Pb₄As₂O in #139; TASK; computed band gap 0.00 eV
WV₃SeTe₇ in #6, -1% biaxial strain in the (001) plane; rev-vdW-DF2; density of states within about 0.4 eV of the Fermi level 0.643 states/eV per atom; energy relative to the unstrained cell 1.944 meV/atom; mean in-plane stress, positive in tension -1.317 GPa
Cs2CdPbBr6 in P4/mmm; HSE06@PBE; computed smallest direct gap 2.672 eV
GaBi in #221; DFT (PBE); energy of formation 0.10 eV/atom
TaW₂ in #69, +1% uniaxial strain along [100]; DFT (PBEsol); lattice constant a 3.216 Å; lattice constant b 4.518 Å; lattice constant c 13.47 Å; density 18.62 g/cm³; mean distance to the nearest neighbour 2.733 Å; shortest distance from Ta to its first shell of neighbours 2.773 Å
CuNi₂O₄ in #227; DFT (PBEsol) (remark: doubtful: a missing or small moment may come from starting with too little spin, or none); density of states within about 0.4 eV of the Fermi level 0.585 states/eV per atom
ordered GeS₀.₅Se₀.₅, atomically thin sheet, -2.4% biaxial strain in its plane; DFT (PBE) (remark: doubtful); mean electron mass 0.23 m_e
Ag₂HOI in #62; DFT (PBEsol); energy of formation -0.40 eV/atom
cubic SrTiO3 in Pm-3m; rigid-ion Morse (force field); lowest optical phonon at the zone centre (negative if imaginary) 169.3 cm⁻¹
TiRuIr₂O₈ in #35, -0.8% uniaxial strain along [010]; DFT (PBEsol); density of states within about 0.4 eV of the Fermi level 0.484 states/eV per atom
HfSn₂GeO₈ in #47, +0.8% biaxial strain in the (100) plane; DFT (PBEsol); volume 11.8 Å³/atom
ordered In₀.₈Al₀.₂Sb in #160; DFT (PBEsol); volume 33.5 Å³/atom
CdHg₂Zn₂S₅ in #44; PET-MAD-S 1.6 (machine-learned potential); lowest optical phonon at the zone centre (negative if imaginary) 24.15 cm⁻¹
rutile TiO2 in P42/mnm, +3% uniaxial strain along [001], other dimensions held; GFN1-xTB (tight binding); energy relative to the unstrained cell 7.551 meV/atom; uniaxial stress, positive in tension 8.293 GPa
SmYO2F2 in R3m; DFT (PBEsol); volume 13.4 Å³/atom
Li2ScTaS4 in P2/m, +3% uniaxial strain along [010]; DFT (PBE); density of states within about 0.2 eV of the Fermi level 0.373 states/eV per atom; energy relative to the unstrained cell 5.805 meV/atom; uniaxial stress, positive in tension 3.619 GPa